DFT results

Calculations on lanthanum oxysulfate (La₂O₂(SO₄)) in I-42m, tetragonal with r2SCAN + spin-orbit coupling yield a spin-orbit-induced spin splitting in the valence band of 1 meV and a CB spin splitting of 0.00 meV.
Calculations on bismutocolumbite (bismuth niobate) with r2SCAN + spin-orbit coupling yield a spin-orbit-induced spin splitting in the valence band of 0.00 meV, a coefficient α of the SOC-induced valence-band spin splitting of 0.00 eV Å, a CB spin splitting of 0.00 meV and a CB spin-splitting coefficient α of 0.00 eV Å.
With r2SCAN + spin-orbit coupling, we obtain for Li₂ZnW₂O₈ in P-1, triclinic a spin-orbit-induced spin splitting in the valence band of 0.00 meV, a coefficient α of the SOC-induced valence-band spin splitting of 0.00 eV Å, a CB spin splitting of 0.00 meV and a CB spin-splitting coefficient α of 0.00 eV Å.
Calculations on Y₂TiSnO₇ in Imma, orthorhombic with r2SCAN + spin-orbit coupling yield a spin-orbit-induced spin splitting in the valence band of 0.00 meV, a coefficient α of the SOC-induced valence-band spin splitting of 0.00 eV Å, a CB spin splitting of 0.00 meV and a CB spin-splitting coefficient α of 0.00 eV Å.
Calculations on HgAsP in P3m1, trigonal with r2SCAN + spin-orbit coupling yield a spin-orbit-induced spin splitting in the valence band of 0.00 meV and a CB spin splitting of 0.00 meV.
With r2SCAN + spin-orbit coupling, we obtain for Cs2KF3 in Immm a spin-orbit-induced spin splitting in the valence band of 0.00 meV, a coefficient α of the SOC-induced valence-band spin splitting of 0.00 eV Å, a CB spin splitting of 0.00 meV and a CB spin-splitting coefficient α of 0.00 eV Å.
With r2SCAN + spin-orbit coupling, we obtain for Ba₆Sc₂W₃O₁₈ in R-3m, rhombohedral a spin-orbit-induced spin splitting in the valence band of 0.00 meV, a coefficient α of the SOC-induced valence-band spin splitting of 0.00 eV Å, a CB spin splitting of 0.00 meV and a CB spin-splitting coefficient α of 0.00 eV Å.
With r2SCAN + spin-orbit coupling, we obtain for lithium aluminum disulfide (LiAlS₂) in Pna2₁, orthorhombic a spin-orbit-induced spin splitting in the valence band of 0.00 meV, a coefficient α of the SOC-induced valence-band spin splitting of 0.09 eV Å and a CB spin splitting of 2 meV.
With r2SCAN + spin-orbit coupling, we obtain for SrCd₄O₅ in I4/m, tetragonal a spin-orbit-induced spin splitting in the valence band of 0.00 meV, a coefficient α of the SOC-induced valence-band spin splitting of 0.00 eV Å, a CB spin splitting of 0.00 meV and a CB spin-splitting coefficient α of 0.00 eV Å.
Calculations on C15H11NO in P-1 with r2SCAN + spin-orbit coupling yield a spin-orbit-induced spin splitting in the valence band of 0.00 meV, a coefficient α of the SOC-induced valence-band spin splitting of 0.00 eV Å, a CB spin splitting of 0.00 meV and a CB spin-splitting coefficient α of 0.00 eV Å.
Calculations on Tl₃As₂Br₉ in Cm, monoclinic with r2SCAN + spin-orbit coupling yield a spin-orbit-induced spin splitting in the valence band of 34 meV, a CB spin splitting of 0.00 meV and a CB spin-splitting coefficient α of 0.06 eV Å.
Calculations on calcium monosilicide (CaSi) in P2₁2₁2₁, orthorhombic with r2SCAN + spin-orbit coupling yield a spin-orbit-induced spin splitting in the valence band of 2 meV and a CB spin splitting of 1 meV.
With r2SCAN + spin-orbit coupling, we obtain for BaInF5 in P212121 a spin-orbit-induced spin splitting in the valence band of 0.00 meV and a CB spin splitting of 0.00 meV.
With r2SCAN + spin-orbit coupling, we obtain for CdGaAlTeS₃ in P1, triclinic a spin-orbit-induced spin splitting in the valence band of 33 meV, a CB spin splitting of 0.00 meV and a CB spin-splitting coefficient α of 0.18 eV Å.
With r2SCAN + spin-orbit coupling, we obtain for C₁₈H₁₃AuFP in P-1, triclinic a spin-orbit-induced spin splitting in the valence band of 0.00 meV, a coefficient α of the SOC-induced valence-band spin splitting of 0.00 eV Å, a CB spin splitting of 0.00 meV and a CB spin-splitting coefficient α of 0.00 eV Å.
Calculations on K₂Ge₃Te₅ in C2/m, monoclinic with r2SCAN + spin-orbit coupling yield a spin-orbit-induced spin splitting in the valence band of 0.00 meV, a coefficient α of the SOC-induced valence-band spin splitting of 0.00 eV Å, a CB spin splitting of 0.00 meV and a CB spin-splitting coefficient α of 0.00 eV Å.